First-principles data

With r²SCAN+SOC, we obtain for electrons in Ag2Ga2Te3S (space group C2) a (PF/τ)_max (600 K, abs(S) ≥ 100 μV/K) of 3.4 ×10¹⁰ W/(m K² s) and a (PF/τ)_max (900 K, abs(S) ≥ 100 μV/K) of 9.0 ×10¹⁰ W/(m K² s).
Calculations on electrons in Ti2Ru3As2 (space group R3m) with r²SCAN+SOC (remark: The undoped crystal's own electrons and holes change the coefficient by 10 μV/K or more up to 10¹⁹ per cm³ at 600 K and up to 10²⁰ at 900 K, and the second set's often at heavier doping and lower temperature too. Those values, of which some even have their sign reversed, hang on the gap, and on giving electrons and holes the same relaxation time. r2SCAN usually makes a gap too narrow. HSE06 gives these bands a gap of 0.86 eV) yield a (PF/τ)_max (300 K) of 28 ×10¹⁰ W/(m K² s), a (PF/τ)_max (600 K) of 57 ×10¹⁰ W/(m K² s) and a (PF/τ)_max (900 K) of 68 ×10¹⁰ W/(m K² s).
Calculations on electrons in Sc2GeTe4 (space group C2/m) with HSE06+SOC yield a (PF/τ)_max (300 K) of 15 ×10¹⁰ W/(m K² s), a (PF/τ)_max (600 K) of 35 ×10¹⁰ W/(m K² s) and a (PF/τ)_max (900 K) of 53 ×10¹⁰ W/(m K² s).
Calculations on holes in Sb2O3 (space group Pccn) with r²SCAN+SOC yield a (PF/τ)_max (300 K) of 4.9 ×10¹⁰ W/(m K² s), a (PF/τ)_max (600 K) of 15 ×10¹⁰ W/(m K² s) and a (PF/τ)_max (900 K) of 26 ×10¹⁰ W/(m K² s).
With HSE06+SOC, we obtain for electrons in Ba2LaTaO6 (space group P21/c) a (PF/τ)_max (300 K) of 14 ×10¹⁰ W/(m K² s), a (PF/τ)_max (600 K) of 45 ×10¹⁰ W/(m K² s) and a (PF/τ)_max (900 K) of 76 ×10¹⁰ W/(m K² s).
Calculations on electrons as charge carriers in ordered Sn0.8Ge0.2Te (space group No. 79) with HSE06+SOC yield a (PF/τ)_max (300 K, abs(S) ≥ 100 μV/K) of 8.0 ×10¹⁰ W/(m K² s) and a (PF/τ)_max (600 K, abs(S) ≥ 100 μV/K) of 76 ×10¹⁰ W/(m K² s).
With r²SCAN+SOC, we obtain for holes in wolframite-type MgMoO4 (space group No. 13) a (PF/τ)_max (300 K) of 23 ×10¹⁰ W/(m K² s), a (PF/τ)_max (600 K) of 38 ×10¹⁰ W/(m K² s) and a (PF/τ)_max (900 K) of 40 ×10¹⁰ W/(m K² s).
With HSE06+SOC, we obtain for electrons as charge carriers in Ba2PO3N (space group No. 62) a (PF/τ)_max (300 K) of 11 ×10¹⁰ W/(m K² s), a (PF/τ)_max (600 K) of 26 ×10¹⁰ W/(m K² s) and a (PF/τ)_max (900 K) of 38 ×10¹⁰ W/(m K² s).
With r²SCAN+SOC, we obtain for electrons as charge carriers in Ba2MgSeO6 (space group No. 225) a (PF/τ)_max (300 K) of 2.4 ×10¹⁰ W/(m K² s), a (PF/τ)_max (600 K) of 6.5 ×10¹⁰ W/(m K² s) and a (PF/τ)_max (900 K) of 12 ×10¹⁰ W/(m K² s).
With HSE06+SOC, we obtain for electrons as charge carriers in ordered Sr0.8Ca0.2Te (space group No. 139) a (PF/τ)_max (300 K) of 9.6 ×10¹⁰ W/(m K² s), a (PF/τ)_max (600 K) of 24 ×10¹⁰ W/(m K² s) and a (PF/τ)_max (900 K) of 44 ×10¹⁰ W/(m K² s).
With r²SCAN+U+SOC, we obtain for electrons as charge carriers in Ca2Ni3O8 (space group No. 12) (remark: The undoped crystal's own electrons and holes change the coefficient by 10 μV/K or more up to 10¹⁹ per cm³ at 900 K, and the second set's often at heavier doping and lower temperature too. Those values hang on the gap, and on giving electrons and holes the same relaxation time. HSE06 gives these bands a gap of 2.47 eV) a (PF/τ)_max (300 K) of 19 ×10¹⁰ W/(m K² s), a (PF/τ)_max (600 K) of 31 ×10¹⁰ W/(m K² s) and a (PF/τ)_max (900 K) of 37 ×10¹⁰ W/(m K² s).
With r²SCAN+SOC, we obtain for holes in half-Heusler LiMgAs a (PF/τ)_max (300 K) of 11 ×10¹⁰ W/(m K² s), a (PF/τ)_max (600 K) of 40 ×10¹⁰ W/(m K² s) and a (PF/τ)_max (900 K) of 77 ×10¹⁰ W/(m K² s).
With HSE06+SOC, we obtain for electrons as charge carriers in LaAgTiO4 (space group No. 129) a (PF/τ)_max (300 K) of 3.8 ×10¹⁰ W/(m K² s), a (PF/τ)_max (600 K) of 8.4 ×10¹⁰ W/(m K² s) and a (PF/τ)_max (900 K) of 13 ×10¹⁰ W/(m K² s).
Calculations on holes in Pb2MgWO6 (space group No. 225) with r²SCAN+SOC yield a (PF/τ)_max (300 K, abs(S) ≥ 100 μV/K) of 9.8 ×10¹⁰ W/(m K² s).
With HSE06+SOC, we obtain for electrons as charge carriers in Na4P2S6 (space group No. 12) a (PF/τ)_max (300 K) of 5.2 ×10¹⁰ W/(m K² s), a (PF/τ)_max (600 K) of 15 ×10¹⁰ W/(m K² s) and a (PF/τ)_max (900 K) of 23 ×10¹⁰ W/(m K² s).
With r²SCAN+SOC, we obtain for electrons as charge carriers in CsBF4 (space group No. 62) a (PF/τ)_max (300 K) of 3.1 ×10¹⁰ W/(m K² s), a (PF/τ)_max (600 K) of 8.6 ×10¹⁰ W/(m K² s) and a (PF/τ)_max (900 K) of 16 ×10¹⁰ W/(m K² s).